monoclinic Ba4GdCo3O12 in Cm by r2SCAN+U shifted to the HSE06 gap => refractive index at 589 nm nearly parallel to a* 2.92, refractive index nb at 589 nm 2.99, n (λ = 589 nm, E at 8° to c) 3.17
monoclinic Rb2AgU3S8 in Cm by r2SCAN+rVV10 => total spin moment M_spin with spin–orbit coupling (SOC) 4.68 μB per formula unit